Simulation summary

crystal & symmetry & case & experimental value & theory & remark & result \\
\hline
ZGP & Pmn2$_{1}$, No. 31 & - & - & sX-LDA & doubtful: it includes the strain energy of another functional's geometry & relative energy vs. I-42d ordering 72.78 meV atom⁻¹ \\
Sn2BiTeSe3 & C2 & - & - & SevenNet-0 (machine-learned potential) & - & shear modulus (VRH average) 7.08 GPa; polycrystalline Young's modulus (Hill) 18.29 GPa; VRH Poisson's ratio 0.292; polycrystalline longitudinal sound velocity 2.000 km s⁻¹; isotropic aggregate V$_{S}$ 1.085 km s⁻¹; Debye temperature Θ$_{D}$ from the average sound velocity 113.5 K \\
RbHgBr$_{3}$ & Pm-3m, No. 221 & - & - & PET-OMAD-S (machine-learned potential) & - & volume 33.4 Å³ per atom \\
SO2 & Aea2 & - & - & r²SCAN+D3(BJ) & - & optical transition energy (median) 9.460 eV \\
Co$_{3}$Ge & Pm-3m, No. 221 & - & - & DFT-PBEsol & - & density of states within about 0.2 eV of the Fermi energy 1.665 states/eV per atom; Fermi velocity averaged over the Fermi surface 1.443 10⁵ m/s; spin polarization near the Fermi level -56.44 %; shear modulus (VRH average) 85.74 GPa; polycrystalline Young's modulus (Hill) 215.6 GPa; elastic stiffness c11 227.8 GPa \\
V$_{2}$PdAu & P4/mmm, No. 123 & - & - & DFT-HSE06 & - & compression modulus 210 GPa \\
ordered In$_{0.5}$Al$_{0.5}$N & P-3m1, No. 164 & - & - & RPA@r²SCAN & doubtful: it includes the strain energy of another functional's geometry & formation energy -0.55 eV per atom \\
C$_{10}$H$_{8}$Br$_{2}$Cl$_{2}$N$_{2}$Pd & P-1, No. 2 & at 1 GPa & - & r²SCAN+D3(BJ) & doubtful & conduction-band effective mass 6.94 m_e \\
Ga$_{2}$AlAs$_{2}$Bi & P3m1, No. 156 & - & - & DFT-PBEsol & - & elastic stiffness c44 23.46 GPa; VRH Poisson's ratio 0.295; polycrystalline longitudinal sound velocity 4.032 km s⁻¹; isotropic aggregate V$_{S}$ 2.173 km s⁻¹; Debye temperature Θ$_{D}$ from the average sound velocity 245.0 K \\
HfTa2VC3 & R3m & - & - & DFT-r2SCAN & - & mass per unit volume 12.27 g cm⁻³; mean nearest-neighbor separation 2.171 Å; unit-cell edge length a 3.131 Å; c 30.01 Å; avg. NN distance at the Hf site (3 neighbors) 2.203 Å \\
Ti6In2O & Fm-3m & - & - & PBEsol+DMFT & - & highest long-lived on-site d-electron moment in the paramagnetic (PM) phase 0.199 Bohr magnetons; max. d-shell μ$_{inst}$ 1.665 Bohr magnetons \\
413 MAX phase Ti$_{4}$AlN$_{3}$ & - & sheared by +1.8% between the [1-100] and [11-20] axes & unstrained Ti4AlN3 (P63/mmc): band gap 0 eV (a metal, no gap) & HISS & - & computed VBM–CBM gap 0.00 eV \\
InScO$_{3}$ & P6$_{3}$/mmc, No. 194 & - & - & DFT-PBEsol & - & mass per unit volume 5.398 g cm⁻³; mean nearest-neighbor separation 2.082 Å; unit-cell edge length a 3.431 Å; c 12.54 Å; avg. NN distance at the Sc site (5 neighbors) 2.032 Å \\
Al$_{4}$NbC$_{5}$ & I4/m, No. 87 & - & - & PBEsol+DMFT & - & highest long-lived on-site d-electron moment in the paramagnetic (PM) phase 0.064 Bohr magnetons; max. d-shell μ$_{inst}$ 1.599 Bohr magnetons; mass enhancement factor 1.003 \\
CeRu2P2 & I4/mmm & - & - & OFR2 & - & density of states within about 0.2 eV of the Fermi energy 0.893 states/eV per atom \\
HfRh$_{5}$ & Cmmm, No. 65 & - & - & vdW-DF-cx & - & density of states within about 0.2 eV of the Fermi energy 1.164 states/eV per atom \\